Q: What does HSE06 on r2SCAN geometries give for an O atom (bonded to 1 In and 3 Ga; to 1 In and 2 Ga without the defect; 2.83 Å from the defect) at interstitial H (charge -1; as a hydroxyl; nearest metals Ga at 2.5 Å, In at 2.7 Å, In at 2.9 Å, In at 2.9 Å and Zn at 3.0 Å) in amorphous InGaZnO4 (remark: such values missed their lab check; a learned potential made the glass; it may ionize in a larger cell; metals trap two of the electrons, and in HSE06 such forms are almost never as stable as charge +1; includes a lasting rearrangement of the glass)?
A: The ¹⁷O QCC (C_Q) is -3.20 MHz.